Computed values

Formula, Symmetry, Method, Remark, Result
VPd3, P63/mmc, OFR2, -, "near-Fermi-level density of states (DOS, window half-width ≈ 0.2 eV) 0.651 states/eV per atom; spin polarization near EF 71.96 %; highest spin moment of any atom 1.097 Bohr magnetons"
CeLaCd3Pb3, P-4m2, SevenNet-0 (machine-learned potential), without LO-TO splitting, highest phonon wavenumber at q = 0 (without LO–TO splitting) 94 cm⁻¹